First-principles data

| Formula | Space group | Case | Functional | Remark | Result |
|---|---|---|---|---|---|
| rhombohedral MgHgO₂ | No. 166 | Hg self-interstitial (Hgᵢ), in equilibrium with the host's decomposition products | r²SCAN with HSE06 band edges | - | E_f(q = +2, E_F = E_VBM) 1.39 eV; E_f(q = +1, E_F = E_VBM) 3.38 eV; E_f(q = 0, E_F = E_VBM) 5.67 eV; E_f(q = -1, E_F = E_VBM) 8.50 eV; E_f(q = -2, E_F = E_VBM) 11.98 eV |
| tetragonal Mg₂HgZnSe₄(001) | No. 121 | top layer half a plane of HgZn, then 2 Se, from the bulk band edges | r²SCAN+rVV10 | - | valence band maximum below the vacuum level 6.26 eV |
| tetragonal Ti₂Ni₂GaSb | No. 122 | Ni monovacancy (VNi) | r²SCAN with HSE06 band edges | - | ZPL of the conduction-band-to-defect transition (initial charge state +1) 0.50 eV; structural relaxation energy after a defect of charge +1 captures an electron 0.12 eV; avg. phonon energy (e⁻ capture at q = +1) 25 meV; lower-bound Huang-Rhys factor for capture of an electron by the defect with charge +1 4.7; classical barrier for electron capture by multiphonon emission at a center of charge +1 0.32 eV; E_em (radiative e⁻ capture, initial charge +1) 0.39 eV |
| bixbyite In2O3 | Ia-3 | Mg on In's site next to Ti on In's site | PBE0 | - | (+/0) thermodynamic transition level above the valence band edge 0.82 eV |
| rhombohedral CuSbS₃ | No. 148 | S self-interstitial (Sᵢ), at the chemical potential limit most favorable to the defect | r²SCAN+rVV10 with HSE06 band edges | further charges may be stable | defect formation energy E^f for a mid-gap Fermi level 1.28 eV |
| BaLa2PtO5 | P4/mbm | interstitial O | r²SCAN with HSE06 band edges | further charges may be stable | 0–0 transition energy for hole capture starting from charge state -2 2.32 eV; E_rel (h⁺ capture at q = -2) 0.79 eV; mean phonon energy of the q → q + 1 hole-capture transition with q = -2 40 meV; lower bound on the Huang–Rhys factor S for hole capture in charge state -2 19.5; classical barrier for nonradiative hole capture in charge state -2 0.75 eV; emission peak energy for radiative hole capture in charge state -2 1.54 eV |
| trigonal PdTe₂ | No. 164 | - | DFT-HSE06 | - | computed E_g (1L) 0.44 eV |
| orthorhombic SiSe₂ | No. 72 | F substituting for Se (FSe) | r²SCAN+rVV10 with HSE06 band edges | - | number of unpaired electrons per defect of charge +1 0.00; number of unpaired electrons per defect of charge 0 1; number of unpaired electrons per defect of charge -1 0.00 |
| tetragonal MgHgZn₂Se₄(102) | No. 121 | top layer MgHgZn₂Se₄, then MgHgZn₂Se₄ | r²SCAN+rVV10 | - | surface formation energy 0.49 J/m² |
| hexagonal TaCr₂(101̄0) | No. 194 | top layer Ta₂Cr, then 2 Cr | DFT-r2SCAN | - | work function φ 4.34 eV |
| Ni₀.₅Cu₀.₅WO₄ | No. 13 | randomly substituted solid solution | r²SCAN+U | - | site-averaged size of the atomic-sphere spin moment on copper 0.70 μ_B; site-averaged size of the atomic-sphere spin moment on nickel 1.70 μ_B |
| Ba₅Nb₀.₅Ta₃.₅O₁₅ | No. 164 | randomly substituted solid solution | DFT-r2SCAN | - | E_mix -0.2 meV/atom; regular solution parameter Ω -0.008 eV per shared site; theoretical density 7.73 g/cm3; volume expansion relative to Vegard's rule 0.0 % |
| monoclinic Al₂Se₃ | No. 9 | Ti substituting for Al (TiAl), 4a site at (0, 0.07, 0) | DFT-HSE06 | - | (+/0) thermodynamic transition level above the valence band edge 0.44 eV; (+/0) thermodynamic transition level below the conduction band edge 2.45 eV; (0/-) thermodynamic transition level above the valence band edge 2.06 eV; (0/-) thermodynamic transition level below the conduction band edge 0.83 eV |
| monoclinic Sr₃Si₂As₄(010) | No. 15 | top layer Sr, then SrAs₂, from the bulk band edges | r²SCAN+rVV10 | - | valence band maximum below the vacuum level 3.86 eV |
| Cu2InAlSe4 | I-4 | (102) surface, ending in Se over Cu2InAlSe2, from the bulk band edges | DFT-r2SCAN | - | valence band maximum below the vacuum level 5.23 eV |
| cubic C | No. 227 | Ge–Ge defect pair (GeC–GeC) | DFT-HSE06 | - | (+/0) thermodynamic transition level above the valence band edge 0.56 eV; (+/0) thermodynamic transition level below the conduction band edge 4.75 eV |
| triclinic NaCu₂HfCl₈ | No. 2 | - | r²SCAN+rVV10 | - | nearest-neighbour Cu–Cl distance 2.19 Å; nearest-neighbour Hf–Cl distance 2.43 Å; nearest-neighbour Na–Cl distance 2.71 Å |
| LiNbO3-type ZnSnO3 | R3c | Sn on Zn's site | DFT-HSE06 | further charges may be stable | (2+/+) thermodynamic transition level above the valence band edge 3.09 eV; (2+/+) thermodynamic transition level below the conduction band edge 0.05 eV; (+/0) thermodynamic transition level above the valence band edge 3.13 eV; (+/0) thermodynamic transition level below the conduction band edge 0.01 eV |
| orthorhombic Cd₂ZnSe₃(010) | No. 44 | top layer CdSe, then ZnSe, from the bulk band edges | DFT-HSE06 | - | electron affinity (EA) 4.54 eV |
| PbSb2O6-type SrSb₂O₆(101̄0) | No. 162 | top layer half a plane of SrO₂, then Sb, from the bulk band edges | DFT-r2SCAN | - | electron affinity (EA) 3.34 eV |
| C3H3InO6 | P63 | F on O's site, site 6c at 0.02 0.58 0.76 | r²SCAN+rVV10 with HSE06 band edges | - | (+/0) thermodynamic transition level above the valence band edge 3.82 eV; (+/0) thermodynamic transition level below the conduction band edge 2.98 eV; (0/-) thermodynamic transition level above the valence band edge 3.90 eV; (0/-) thermodynamic transition level below the conduction band edge 2.90 eV |
| orthorhombic perovskite BaHfS₃(010) | - | top layer S, then Hf and, on the other side, top layer BaS, then S | DFT-r2SCAN | - | average surface energy 0.62 J/m²; mean tensile surface stress averaged over in-plane directions 0.9 N/m |
| BaB2Se6 | Cmce | Cl on Se's site, site 16g at 0.21 0.19 0.59, in the growth that favours it most | r²SCAN with HSE06 band edges | - | E_f(q = +1, E_F = E_VBM) 0.85 eV; E_f(q = 0, E_F = E_VBM) 1.76 eV; E_f(q = -1, E_F = E_VBM) 2.80 eV |
| α-Al₂O₃ | - | Ga–Si defect pair (GaAl–SiAl) | DFT-HSE06 | some electrons of Ga_Al–Si_Al(-3) may be the host's own | (-/3-) thermodynamic transition level above the valence band edge 7.35 eV; (-/3-) thermodynamic transition level below the conduction band edge 0.75 eV |